DFT results

According to r2SCAN+rVV10, cubic Laves phase TiCr2 (at 8 GPa) has a density of states within about 0.2 eV of the Fermi level of 0.487 states/eV per atom.
According to r²SCAN, CoCu [P4/nmm] (at 10 GPa) has a density of states within about 0.2 eV of the Fermi level of 0.567 states/eV per atom, a mean Fermi velocity of 4.607 10⁵ m/s, a spin polarisation near the Fermi level of -53.79 %, a largest spin moment on one atom of 1.796 μB and an enthalpy relative to the P-3m1 structure of 41.01 meV/atom.